{"formula": "TiWO₄", "sg": "P2₁/m", "case": "(101) surface", "xc": "r2SCAN", "work function Φ [eV]": 6.1}
{"formula": "VWTc₂", "sg": "Fm-3m", "case": "(211) surface", "xc": "PBEsol", "work function Φ [eV]": 4.3}
{"formula": "La₅Ge₃N", "sg": "P4/ncc", "case": "(201) surface", "xc": "PBEsol", "work function Φ [eV]": 2.6}
{"formula": "Ta2W3Si10", "sg": "C2/m", "case": "(20-7) surface", "xc": "r2SCAN", "work function Φ [eV]": 4.4}
{"formula": "BaPt₃", "sg": "R-3m", "case": "(0001) surface", "xc": "r2SCAN", "work function Φ [eV]": 1.6}
{"formula": "Be6B2S", "sg": "Immm", "case": "(031) surface", "xc": "r2SCAN", "work function Φ [eV]": 3.5}
{"formula": "K₂Ag", "sg": "I4/mcm", "case": "(111) surface", "xc": "r2SCAN", "work function Φ [eV]": 2.2}
{"formula": "rocksalt ZrN", "sg": "Fm-3m", "case": "(100) surface", "measured": "ZrN (Fm-3m): work function 3.9 eV", "xc": "PBEsol", "work function Φ [eV]": 2.3}
{"formula": "AgTe₃", "sg": "R-3m", "case": "(02-21) surface", "xc": "r2SCAN+rVV10", "work function Φ [eV]": 4.9}
{"formula": "HfMnCo₄Al₂", "sg": "P4/mmm", "case": "(112) surface", "xc": "r2SCAN", "work function Φ [eV]": 4.5}
{"formula": "NiBeSi", "sg": "F-43m", "case": "(210) surface, no spin", "xc": "r2SCAN", "work function Φ [eV]": 4.4}
{"formula": "Hf₂Zr₂Os₂PdPtSb₄", "sg": "C2", "case": "(10-1) surface", "xc": "r2SCAN", "work function Φ [eV]": 3.6}
{"formula": "LaSnBi", "sg": "Cmcm", "case": "(130) surface", "xc": "r2SCAN", "work function Φ [eV]": 3.7}
{"formula": "ErWB₄", "sg": "Pbam", "case": "(110) surface", "xc": "r2SCAN", "work function Φ [eV]": 4.4}
{"formula": "V₂Ru₄ZnSn", "sg": "P4/mmm", "case": "(113) surface", "xc": "r2SCAN", "work function Φ [eV]": 4.4}
{"formula": "LuHfAu₄", "sg": "P4/mmm", "case": "(110) surface", "xc": "r2SCAN", "work function Φ [eV]": 4.3}
{"formula": "Ag", "sg": "Fm-3m", "case": "(111) surface", "measured": "work function 4.5 eV (single crystal, (111) face, 298 K, UPS secondary electron cutoff)", "xc": "r2SCAN", "work function Φ [eV]": 4.4}
{"formula": "Ni₃ZnAlGe₅", "sg": "Immm", "case": "(211) surface, no spin", "xc": "PBEsol", "work function Φ [eV]": 4.5}
{"formula": "YHfN2", "sg": "Fd-3m", "case": "(100) surface", "xc": "r2SCAN", "work function Φ [eV]": 1.6}
{"formula": "MgHg2", "sg": "P4/nmm", "case": "(112) surface", "xc": "r2SCAN", "work function Φ [eV]": 4.0}
{"formula": "Zr₈Tc", "sg": "C2/m", "case": "(310) surface", "xc": "r2SCAN", "work function Φ [eV]": 3.9}
{"formula": "Cs₈Pt", "sg": "I4/m", "case": "(110) surface", "xc": "r2SCAN", "work function Φ [eV]": 1.9}
{"formula": "Nb₂S", "sg": "P4/nmm", "case": "(001) surface", "xc": "r2SCAN+rVV10", "work function Φ [eV]": 4.2}
{"formula": "Ta₅W₄B₂", "sg": "Cmmm", "case": "(131) surface", "xc": "r2SCAN", "work function Φ [eV]": 4.5}